Calculated properties

| formula | space group | system | method | result |
|---|---|---|---|---|
| TiPtIn | P63/mmc | - | DFT (PBEsol) | ρλ product along [001] 5.114 10⁻¹⁶ Ω m² |
| TiAl$_{2}$Si$_{2}$ | P$\bar{3}$m1, No. 164 | fixed ScAl$_{2}$Si$_{2}$ cell | DFT (r2SCAN) | ρλ product along [001] 42.77 10⁻¹⁶ Ω m² |
| MgCd$_{5}$ | P$\bar{6}$2m, No. 189 | - | DFT (r2SCAN) | ρλ product along [001] 10.58 10⁻¹⁶ Ω m² |
| Ga2NAs | P3m1 | +1% biaxial strain in the (0001) plane, other dimensions held | DFT (PBEsol) | ρλ product along [001] 83.21 10⁻¹⁶ Ω m²; strain energy 2.237 meV atom⁻¹; average in-plane stress (tensile positive) 2.120 GPa |
| Y$_{2}$Al | I4/mcm, No. 140 | - | DFT (PBEsol) | ρλ product along [001] 12.62 10⁻¹⁶ Ω m² |
| MgCu$_{2}$Zn | P4/mmm, No. 123 | - | DFT (PBEsol) | ρλ product along [001] 7.818 10⁻¹⁶ Ω m² |
| TiMoC | R$\bar{3}$m, No. 166 | fixed TiNbC cell | DFT (PBEsol) | ρλ product along [001] 21.18 10⁻¹⁶ Ω m² |
| LaCu$_{2}$Ag$_{3}$ | P6/mmm, No. 191 | fixed LaPt$_{2}$Ag$_{3}$ cell | DFT (r2SCAN) | ρλ product along [001] 8.552 10⁻¹⁶ Ω m² |
| ZrIr$_{2}$Li | P4/mmm, No. 123 | - | DFT (r2SCAN) | ρλ product along [001] 20.14 10⁻¹⁶ Ω m² |
| LaCo2B2 | I4/mmm | at 6 GPa | DFT (r2SCAN) | ρλ product along [001] 11.13 10⁻¹⁶ Ω m² |
| Cu$_{2}$AuSn$_{2}$ | P3m1, No. 156 | - | DFT (PBEsol) | ρλ product along [001] 12.74 10⁻¹⁶ Ω m² |
| phi-AgIn$_{2}$ | I4/mcm, No. 140 | - | DFT (PBEsol) | ρλ product along [001] 10.18 10⁻¹⁶ Ω m² |
| Mo$_{4}$VRu | P4/mmm, No. 123 | fixed Nb$_{4}$VRu cell | DFT (PBEsol) | ρλ product along [001] 19.25 10⁻¹⁶ Ω m² |
| Rh$_{2}$InSn | P4/mmm, No. 123 | - | DFT (r2SCAN) | ρλ product along [001] 7.063 10⁻¹⁶ Ω m² |
| CaZn2AlSi | I-4m2 | - | DFT (r2SCAN) | ρλ product along [001] 128.0 10⁻¹⁶ Ω m² |
| La$_{2}$Ag$_{2}$SiZn | P3m1, No. 156 | - | DFT (r2SCAN) | ρλ product along [001] 14.41 10⁻¹⁶ Ω m² |